Calculated properties

* monoclinic Cd4ZnSe2Te3 (space group C2, No. 5), Te-site As (site 3 of 3), substituted fraction x = 1/9: PET-OMat-S+D3(BJ) (machine-learned potential) substitution energy E_sub 1.15 eV
* hexagonal Hf5Sn4 (space group P63/mcm, No. 193), Sn-site Ga (8-fold site), substituted fraction x = 1/16: hybrid DFT (HSE06) (remark: doubtful: it includes the strain energy of another functional's geometry) substitution energy E_sub -0.77 eV